DFT results

* TiGe₂O₆ [C2]: MACE-MPA-0 (machine-learned potential) (remark: doubtful: the cell and its end members may not have kept one structure) formation energy referenced to the P3221 phases of TiO₂ and GeO₂ -8.201 meV per atom